DFT results

monoclinic hafnium oxide (#14), Li_Hf, net magnetization 2 μB (q = +1), 1 μB (q = 0) by HISS (remark: the same atoms are lower as another defect; from an extrapolated curve; such barriers missed their lab check, and real ones can be far lower) → classical electron-capture energy barrier from the crossing of the configuration-coordinate curves, initial charge +1 2.16 eV, Marcus electron-capture barrier, q = +1 2.18 eV